Computed values

PBE run on KIF6 (Fm-3m, #225) finished: net spin moment = 0.00 μ_B/atom
G0W0 from r2SCAN run on ordered Hg2Br0.5Cl0.5 (R3m, #160), start: r²SCAN finished: lowest direct r2SCAN+G0W0 bandgap = 1.93 eV, E_g,dir − E_g (G0W0 on r2SCAN) = 0.09 eV
HSEsol run on SiPN (Pnma, #62) finished: net spin moment = 0.00 μ_B/atom
r2SCAN run on Be4TeO7 (F-43m, #216) finished: mass per unit volume = 4.20 g/cm3, energy above the lowest-energy combination of other phases = -62 meV per atom, cohesion energy = 5.47 eV atom⁻¹ [measured: density = 4.2 g/cm³ (cubic, powder, measured density)]
r2SCAN run on Sc2OsB2 (P4/mbm, #127) finished: G = 116 GPa, Young's modulus = 288 GPa
r2SCAN+U fit to orders, mean field run on MnO (P-6m2, #187), transition: Néel finished: molecular-field Néel point (fit to ordered spin states) = 286 K
r2SCAN+U run on KCoO2 (I-42d) finished: mass per unit volume = 3.45 g/cm3, energy above the lowest-energy combination of other phases = 45 meV per atom [measured: KCoO2 (tetragonal, P4/nmm): density = 3.65 g/cm³ (powder, directly measured, not X-ray density)]
r2SCAN run on Ba2PbCeO6 (P2_1/c, #14) finished: net spin moment = 0.00 μ_B/atom
r2SCAN+D4 run on LiAuI2 (P-42m, #111) finished: mass per unit volume = 5.68 g/cm3
r2SCANh run on Ba2TeF2 (I4/mmm, #139) finished: net spin moment = 0.00 μ_B/atom
r2SCAN run on La5Ni2Al3 (Cmcm, #63) finished: mass per unit volume = 5.78 g/cm3, energy above the lowest-energy combination of other phases = 1 meV per atom, cohesion energy = 4.39 eV atom⁻¹, total density of states (TDOS) at E_F = 0.84 per eV per atom
r2SCAN run on Mg(IO3)2 (P2_1, #4) finished: mass per unit volume = 4.62 g/cm3, energy above the lowest-energy combination of other phases = -116 meV per atom, cohesion energy = 3.34 eV atom⁻¹
PBE run on Na4BCO3 (P-31m) finished: net spin moment = 0.00 μ_B/atom
r2SCAN run on LaMg2Zn4 (P4/nmm, #129) finished: volume per atom = 19.6 Å3/atom
r2SCAN run on Li4As2O7 (C2, #5) finished: formation energy from the elements = -1.91 eV atom⁻¹
r2SCAN run on Tl6SCl4 (P4/mnc) finished: ε_elec from r2SCAN = 6.20
PBEsol run on BeIn2I6 (P1, #1) finished: formation energy from the elements = -0.47 eV atom⁻¹
r2SCAN+U run on Ba2Ge2VO7Cl (P4bm, #100) finished: net spin moment = 0.00 μ_B/atom
r2SCAN+U+rVV10 run on MnRuBr6 (R-3) (remark: the magnetic order is undecided) finished: net spin moment = 0.38 μ_B/atom
HSEsol run on AgSbBr6 (R-3, #148) finished: formation energy from the elements = -0.42 eV atom⁻¹
r2SCAN+U run on LiVMoO6 (P2) finished: computed smallest valence-to-conduction band separation at the same k-point = 2.91 eV
r2SCAN+rVV10 run on Cu2AlBS4 (I-4, #82) finished: formation energy from the elements = -0.70 eV atom⁻¹
r2SCAN+rVV10 run on AgPbI3 (C2/m) finished: volume per atom = 38.9 Å3/atom
r2SCAN run on Ca2RhOsO6 (P2_1/c, #14) finished: computed electronic band gap = 0.60 eV